OFR2 predicts that a neutral Zr-site vacancy (V_Zr) (17-fold site) in Zr₅Sb₃S (P3̄1m) (54-atom supercell) has an electronic DOS in a window of about ±0.4 eV centered on the Fermi energy of 0.566 states/eV per atom.